Computed values

| Compound | Space group | Theory | Result |
|---|---|---|---|
| CuY6Sb2 | #189 | r2SCAN+rVV10 | mean Y Bader volume 20.8 Å3; mean Cu Bader volume 35.0 Å3; mean Sb Bader volume 42.4 Å3 |
| Pd2TlF5 | #74 | r2SCAN meta-GGA | mean Tl Bader volume 29.9 Å3; mean Pd Bader volume 15.6 Å3; mean F Bader volume 13.6 Å3 |
| LaRh2Bi | Pnma | r2SCAN meta-GGA | mean La Bader volume 21.0 Å3; mean Rh Bader volume 20.0 Å3; mean Bi Bader volume 25.5 Å3 |
| CuRh3Ni2 | #15 | r2SCAN meta-GGA | mean Ni Bader volume 10.7 Å3; mean Rh Bader volume 14.3 Å3; mean Cu Bader volume 10.9 Å3 |